Computed values

PET-OMat-S (machine-learned potential) predicts that ZrCoZn$_4$ (Pmma) has a bulk modulus K of 107 GPa.
r2SCAN gives the neutral Al$_{Ag}$ defect in BaAgAlGe$_2$ (I-4m2) (supercell of 25 atoms) an average outward displacement of the defect's nearest neighbors of -0.118 Å and a maximum host-atom displacement of 0.183 Å.
HSE06 gives the (010) surface of InAl2NAs2 (Cm) (7.5 Å film) a calculated minimum direct band gap of 1.819 eV.
r2SCAN+D3(BJ)-ATM gives the (110) surface of Sr3CaS4 (P4/mmm) (11.8 Å film) a VBM depth below vacuum of 4.8 eV.
PBEsol predicts that the Te$_{Ru}$ defect in Ba$_3$CaRu$_2$O$_9$ (P6$_3$/mmc) (1 in every 4 substituted) (remark: not the ground state) has a net spin magnetisation per cell of 6 μB and a largest local magnetic moment (spin contribution) of 1.368 μB.
r2SCAN gives the neutral Pb$_{i}$ defect in Sc$_2$PbZrO$_6$ (R3) (relative to the pure elements, supercell of 30 atoms) a formation energy E$_f$ of 6.2 eV.
rVV10 gives the La$_{Pu}$ defect in PuBr$_3$ (Cmcm) (1 in every 6 substituted) a unit-cell parameter a of 4.141 Å, a lattice parameter b of 12.66 Å, a cell length c of 9.222 Å, an average nearest-neighbor distance at the 8-coordinate dopant site of 3.090 Å and a lattice volume change on a per-atom basis of 0.687 %.
HSE06 gives ullmannite-type IrSbSe(001) surface (9.3 Å slab) a calculated bandgap energy of 0.7 eV.
r2SCAN predicts that the Cu$_{Ag}$ defect in Au$_5$Ag (Cmmm) (1 in every 6 substituted) has a unit-cell parameter a of 4.152 Å, a lattice parameter b of 12.55 Å, a cell length c of 3.992 Å, an average nearest-neighbor distance at the 12-coordinate dopant site of 2.856 Å and a lattice volume change on a per-atom basis of -0.772 %.
r2SCAN+rVV10 predicts that Ru$_5$Rh$_2$Al$_7$ (P2/m) has a density of states N(E) averaged over approximately E$_F$ ± 0.4 eV of 0.566 states/eV per atom.
r2SCAN gives ordered Hf$_{0.5}$Zr$_{0.5}$PdGe (Pmn2$_1$) a heat of formation of -0.9 eV per atom.
r2SCAN gives KCrS2 (R3m) a unit-cell parameter a of 3.635 Å and a cell length c of 21.48 Å.